Calculated properties

formula; space group; case; method; remark; result
Na3Ag2SbO6; #12; -; r2SCAN shifted to the HSE06 gap; -; real refractive index (589 nm) 4.35
luzonite-type InGa3N4; -; O(N), chemical potential limit: equilibrium with host decomposition phases; r2SCAN with HSE06 band edges; -; formation energy (EF = Eg/2) -0.18 eV
Li2Mn(AsO4)(CO3); P21/m; -; r2SCAN+U shifted to the HSE06 gap; -; direct-transition absorption onset at α = 10 × 10⁴ cm⁻¹ 4.66 eV
Ba8IrAg2Au; #10; -; DFT (r2SCAN); -; "Vzz(Au) -7.18 ×10²¹ V/m²; η of the EFG at Au 0.96; abs(CQ) for Au 95.0 MHz; highest-frequency Au NQR line 54.2 MHz"
Sr2BN2Br; R-3m; at 300 K; DFT (r2SCAN); -; "median group velocity vg of the heat carriers in the direction of maximum thermal conductivity 1.6 km/s; median heat-carrier lifetime in the most thermally conductive direction 9.2 ps"
GaN/InAlN (In fraction 0.375) heterojunction, coherently strained to (10−10)-oriented ZnO; -; -; HSE06 with spin–orbit coupling; the electron barrier from the first layer into the second missed its lab check; CBO (In0.375Al0.625N relative to GaN) -0.338 eV
AlTi3S6; #2; -; r2SCAN shifted to the HSE06 gap; -; real refractive index (589 nm) 1.79
MgCrV(PO4)2F2; #1; -; r2SCAN with spin–orbit coupling; -; "Cr orbital moment for magnetization along [1 0.14 −0.02] -0.026 μ_B; V orbital moment for magnetization along [1 0.14 −0.02] -0.039 μ_B; Cr orbital moment for magnetization along [0.18 1 0.35] -0.026 μ_B; V orbital moment for magnetization along [0.18 1 0.35] -0.036 μ_B"